DFT results

TiMoPt2 (space group Pmma)
functional: DFT-r2SCAN
remark: the magnetic order is undecided
net magnetic moment μ: 0.0 Bohr magnetons per atom

MnAlZrO₅ (space group Cc)
functional: r2SCAN+U
average volume per atom: 10 Å3/atom